Calculated properties

Calculations on an O vacancy (charge +1; the missing O was bonded to 3 In; nearest metals In at 2.2 Å, In at 2.3 Å, In at 3.0 Å, Zn at 3.2 Å and In at 3.7 Å) in underdense amorphous InGaZnO₄ of density 4.75 g/cm³ with HSE06 (remark: not checked against measurements; a learned potential made the glass) yield an energy of charge state q minus the mean energy of states q−1 and q+1 (q is never stable when positive) of 0.17 eV.